Crystal  Symmetry  Case  Method  Average volume per atom [Å³ per atom]
In4Bi  P-3m1  -  r2SCAN meta-GGA  27.8
BaCaB2O5  C2, monoclinic  -  SCAN+rVV10  13.1
HfInTe2  R-3m  -  GGA-PBEsol  31.0
Pt2CuGa  Fm-3m, cubic  -  BEEF-vdW  14.6
TaZrWSi6  Fmm2, orthorhombic  -  rSCAN  14.8
HfZrZnGa  I-4m2  -  r2SCAN meta-GGA  18.1
BaMgAuGa2  Imm2, orthorhombic  -  HSE06 hybrid DFT  23.9
LaPtNiSn  R3m, rhombohedral  -  HSE06 hybrid DFT  21.4
Pd3Ag2AuO6  P2/m  -  PBEsol+U  13.4
WRu2Zn  P4/mmm, tetragonal  -  PET-OMat-S (machine-learned potential)  14.4
In2PAs  P-4m2, tetragonal  -  GGA-PBEsol  26.8
V2WSi2  P4/mbm, tetragonal  -  rSCAN  13.4
NiInBi  P6_3mc, hexagonal  -  r2SCAN meta-GGA  22.3
Pt5Li  P4/mmm  -  HSEsol  14.2
La6Zn4AlIn  I4/mmm  -  r2SCAN meta-GGA  27.4
VIr2Zn  P4/mmm, tetragonal  under 8 GPa  PET-MAD-S 1.6 (machine-learned potential)  13.3